Simulation summary

Within r2SCAN+rVV10, the removal of one surface atom as H2O(g) on a-SiO₂ (free OH termination) + 2.8 HCl(ads)/nm² in a rearranged geometry (A = 1.45 nm² per surface cell) (remark: not checked against measurements; a rebuilt layer, which a real surface needn't reach; an upper bound; one patch of a glass that a learned potential made) is found to have a ΔE_rem (minimum over sites found, any ligands supplied by the surface) of 0.89 eV.

Within RPBE//r2SCAN+rVV10, the removal of one surface atom as SiO(g) on Si0.5Ge0.5(100)-(2×1), with one H on each dimer atom, after adsorbing 19.6 O per nm² (1.23 nm² cell) (remark: not checked against measurements; a rebuilt layer, which a real surface needn't reach; an upper bound; one random arrangement of the alloy) is found to have a ΔE_rem (minimum over sites found, any ligands supplied by the surface) of 3.83 eV.

Within r2SCAN+rVV10, the removal of one surface atom as AuF(g) on gold (111) surface, bare before adsorption, with 6.9 × 10¹⁴ F atoms/cm² adsorbed (A = 0.87 nm² per surface cell) (remark: not checked against measurements; a rebuilt layer, which a real surface needn't reach; an upper bound) is found to have a ΔE_rem (minimum over sites found, any ligands supplied by the surface) of 3.34 eV.

The removal of one surface atom as SiCl2(g) on originally adsorbate-free Si(111) in the (2×2) adatom/rest-atom reconstruction, with 1.3 Cl nm⁻² added by adsorption (A = 1.53 nm² per surface cell) was studied in rev-vdW-DF2//r2SCAN+rVV10 (remark: not checked against measurements; an upper bound), where its ΔE_rem (minimum over sites found, any ligands supplied by the surface) equals 4.09 eV.

The removal of one surface atom as Ge(g) on Ge(111) with 1 ML on-top H (one per top Ge) and 21.7 O/nm² adsorbed (A = 1.25 nm² per surface cell) was studied in RPBE//r2SCAN+rVV10 (remark: not checked against measurements; a rebuilt layer, which a real surface needn't reach; an upper bound), where its ΔE_rem (minimum over sites found, any ligands supplied by the surface) equals 4.26 eV.

The removal of one surface atom as Mo(g) on molybdenum (100) surface, bare before adsorption, with 2.5 × 10¹⁴ H atoms/cm² adsorbed (A = 0.79 nm² per surface cell) was studied in RPBE//r2SCAN+rVV10 (remark: not checked against measurements; an upper bound; r2SCAN+rVV10's magnetism here may be an artefact), where its ΔE_rem (minimum over sites found, any ligands supplied by the surface) equals 6.13 eV.

The removal of one surface atom as Si(g) on initially clean, unterminated 4H-SiC(112̄0) after adsorbing 0.9 nm⁻² of O (A = 1.07 nm² per surface cell) was studied in rev-vdW-DF2//r2SCAN+rVV10 (remark: not checked against measurements; a rebuilt layer, which a real surface needn't reach; an upper bound; this coverage is unstable against its neighbours, or a lower structure was missed), where its ΔE_rem (minimum over sites found, any ligands supplied by the surface) equals 7.33 eV.

The removal of one surface atom as GaF3(g) on (101̄0) surface of GaN, capped with one NH₂ per top-layer Ga and one H per top-layer N, after uptake of 6.1 HF per nm² (A = 0.99 nm² per surface cell) was studied in rev-vdW-DF2//r2SCAN+rVV10 (remark: not checked against measurements; an upper bound), where its ΔE_rem (minimum over sites found, any ligands supplied by the surface) equals 4.45 eV.